DFT results

| Crystal | System | Method | Remark | E_B(Ga 2p3/2) (adsorbate-free surface E_vac = 0, calibrated to one experimental line) [eV] |
|---|---|---|---|---|
| bare (010)-oriented β-Ga2O3 surface | surface Ga atom (bonded to 5 O; 1.7 Å below the adsorbate-free surface's top heavy atom) beside reacted GaMe3 (split into C2H6Ga (on O) and CH3 (on Ga)), coverage 0.73 per nm² | HSE06 ΔSCF on r2SCAN+rVV10 geometries | its lab check passed, but had no case like this; the surface is metastable, as it has a lower form; its calibration, in a metal, may not carry over; other products may be lower | 1123.59 |